| crystal | space group | method | E_above_hull [meV per atom] | cohesive energy of the solid [eV atom⁻¹] | density [g/cc] | ΔHf (incl. SOC) [eV atom⁻¹] |
|---|---|---|---|---|---|---|
| Ga2SnS4 | Cccm | r2SCAN | 49 | 3.65 | 4.01 | -0.684 |